According to r2SCAN+rVV10, the reaction Hf(NEtMe)4 → Hf(NEtMe)3* + NEtMe* (dissociative adsorption) on bare ZrO$_2$(-111) slab of the monoclinic polymorph (surface cell area 1.33 nm²) has a length of the new Hf-O bond in the product of 2.05 Å and a length of the new N-Zr bond in the product of 2.55 Å.